Within r2SCAN+rVV10, monoclinic K5SnO3 (potassium tin oxide) in C2/m is found to have a shear modulus of 5 GPa and an elastic modulus of 13 GPa.
Within DFT-r2SCAN, cubic YAl2 (yttrium dialuminide) in Fd-3m is found to have a shear modulus of 69 GPa and an elastic modulus of 163 GPa.
monoclinic Ge4Se7F2 in C2 was studied in r2SCAN+rVV10, where its shear modulus equals 9 GPa and its elastic modulus equals 24 GPa.
orthorhombic BaTeI in Immm was studied in r2SCAN+rVV10, where its shear modulus equals 8 GPa and its elastic modulus equals 21 GPa.